Cd₂AlIn₃O₈ [R3̄m] / DFT (PBEsol) (remark: doubtful) / average electronic part of the relative permittivity: 4.762 / zero-frequency electronic refractive index (directional average): 2.182
Ag4Br3Cl [Amm2] / DFT (PBEsol) (remark: doubtful) / average electronic part of the relative permittivity: 4.477 / zero-frequency electronic refractive index (directional average): 2.116
Na₂Li₃InO₄ [C2] / r2SCAN+D3(BJ)-ATM / average electronic part of the relative permittivity: 3.286 / zero-frequency electronic refractive index (directional average): 1.813
NaInO2 [I-42d] / AK13 / average electronic part of the relative permittivity: 2.947 / zero-frequency electronic refractive index (directional average): 1.717